Computed values

| crystal | space group | case | theory | remark | result |
|---|---|---|---|---|---|
| TiVC₂ | - | (112̄0)-oriented film, around 7 Å in thickness, indices relative to the ordered structure's axes, outermost V exchanged for Cr | PBEsol | - | average DOS within approximately ±0.2 eV of the Fermi level 0.427 states/eV per atom; electron spin polarization in an energy window around E_F 49.74 %; largest local magnetic moment (spin contribution) 1.660 μ_B |
| La2CuIn7 | P4mm | neutral In vacancy (site 3 of 5), 30-atom cell | HSE12s | - | average DOS within approximately ±0.4 eV of the Fermi level 0.311 states/eV per atom |
| RaTe | - | (110) film, about 13 Å thick | HSE06 | - | ionisation energy 4.19 eV |
| ordered Hf₀.₅Ti₁.₅NbC₃ | #12 | - | r2SCAN | - | average DOS within approximately ±0.4 eV of the Fermi level 0.258 states/eV per atom |
| Ba₂ThAg₂Se₅ | #12 | Sr_Ba defect, substitution level 1/6 | PBEsol | - | ΔE_sub 0.35 eV |
| SrAu₂ZnSn | #119 | - | r2SCAN+SOC | - | average DOS within approximately ±0.4 eV of the Fermi level 0.425 states/eV per atom |
| Mn4NiPd5Cu2 | I4/mmm | - | MACE-MPA-0 (machine-learned potential) | - | ΔH_f -0.17 eV per atom |
| AgGa6 | P4/mmm | Al substituting for Ga (12-fold site), 1 in 24 | r2SCAN | - | length of lattice vector a 3.977 Å; length of lattice vector c 8.054 Å; average distance from the impurity site to the 12 nearest atoms 2.860 Å; volume change per atom -0.290 % |
| Fe4PtPd2Ni3 | P4mm | Co substituting for Fe (site 4 of 4), 25% Co | PBEsol | - | length of lattice vector a 2.599 Å; length of lattice vector c 17.94 Å; average distance from the impurity site to the 12 nearest atoms 2.495 Å; volume change per atom -0.718 % |
| Ce₂NiGa₁₀ | #139 | V_Ga× defect (site 2 of 4), periodic cell with 26 atoms | BEEF-vdW | doubtful | total spin moment m_s of the cell 3.423 μ_B |
| Sc₂LiAgSe₄ | #46 | - | PET-OMat-S (machine-learned potential) | - | Voigt–Reuss–Hill shear modulus 25.96 GPa; polycrystalline Young's modulus (Hill) 67.27 GPa; maximum zone-centre phonon frequency ω_max of the modelled cell 375.8 cm^-1; mixing enthalpy with respect to P4̄21m ScAgSe₂ and P4̄21m ScLiSe₂ -1.109 meV per atom; ν_H 0.296; isotropic aggregate V_P 4.236 km s⁻¹ |
| L21 NbRu₂Al | - | Sn_Al defect, substitution level 1/8 | r2SCAN+SOC | - | ΔE_sub 1.75 eV |
| mitrofanovite Pt₃Te₄ | #166 | S_Te defect (site 1 of 2), substitution level 1/16 | r2SCAN+D3(BJ)-ATM | - | ΔE_sub 0.23 eV |
| Y3AlC3 | Pmma | B substituting for C (next to 1 Al), 1 in 12 | r2SCAN+rVV10 | doubtful: it includes the strain energy of another functional's geometry | ΔE_sub 1.15 eV |
| NaPSe₃ | #12 | - | HSE06 | - | calculated min. direct gap 2.443 eV |
| Sr₂PdO₄ | #55 | (010) facet, thickness t = 14.6 Å | HISS+SOC | doubtful: it includes the strain energy of another functional's geometry | surface energy 1.65 J/m2 |